DFT results

formula	theory	electron ionisation threshold energy [eV]
1.3 um InP (dopant conc. 1.5E+16 cm-3)	golden-rule ionisation rates on PBE orbitals with energies matched to HSE06	3.56